monoclinic CaGe$_{4}$O$_{9}$ [C2], T/K = 300
functional: r2SCAN meta-GGA
median free path (heat carriers): 24 nm
median speed (heat carriers): 3.2 km/s
median lifetime (heat carriers): 7.4 ps

cubic Mg$_{4}$B$_{6}$O$_{12}$Se [I$\bar{4}$3m], T/K = 600
functional: r2SCAN meta-GGA
median free path (heat carriers): 42 nm
median speed (heat carriers): 4.0 km/s
median lifetime (heat carriers): 8.7 ps

cubic La$_{3}$In$_{5}$S$_{12}$ [Ia$\bar{3}$d], T/K = 600
functional: r2SCAN+rVV10
median free path (heat carriers): 56 nm
median speed (heat carriers): 2.1 km/s
median lifetime (heat carriers): 26 ps

monoclinic Pd$_{5}$B$_{2}$ [C2/c], T/K = 300
functional: r2SCAN meta-GGA
median free path (heat carriers): 9.5 nm
median speed (heat carriers): 2.1 km/s
median lifetime (heat carriers): 3.8 ps

orthorhombic MgMn$_{2}$V$_{2}$O$_{8}$ [Amm2], T/K = 300
functional: r2SCAN+U
median free path (heat carriers): 14 nm
median speed (heat carriers): 2.9 km/s
median lifetime (heat carriers): 4.2 ps

trigonal CaSnTeO$_{6}$ [P312], T/K = 300
functional: r2SCAN meta-GGA
median free path (heat carriers): 41 nm
median speed (heat carriers): 3.0 km/s
median lifetime (heat carriers): 13 ps

Al5Sb3Te3 [Pmm2], at 600 K
functional: r2SCAN+rVV10
median free path (heat carriers): 22 nm
median speed (heat carriers): 1.7 km/s
median lifetime (heat carriers): 13 ps

monoclinic CsBeCl$_{3}$ [C2/m], T/K = 300
functional: r2SCAN+rVV10
median free path (heat carriers): 11 nm
median speed (heat carriers): 1.5 km/s
median lifetime (heat carriers): 6.9 ps